Computed values

When the band of the O-H stretch of OH bonded to Si (the higher in wavenumber of 2 such; one mode per cell) at the reacting site after the step O-H* + SiH2I2 → O-SiH2I* + HI on low-cristobalite SiO2(101) (single-silanol coverage: 4.9 nm⁻²) (cell area 1.6 nm²) is calculated with rev-vdW-DF2 (remark: the product may have lower forms), the average bond length for the stretching mode is 0.971 Å. We ran PBEsol on the band of the Mo-Cl stretch of Cl bonded to Mo (mixed with the skeletal bend at Mo bonded to Cl and three O; one mode per cell) at the reacting site after the step O-H* + MoO2Cl2 → O-MoO2Cl* + HCl on Si(100)-(2×1), with one OH and one H on each dimer, and every OH on the same side of the row (1.2 nm² cell) (remark: the product may have lower forms) and found that its average bond length for the stretching mode is 2.283 Å.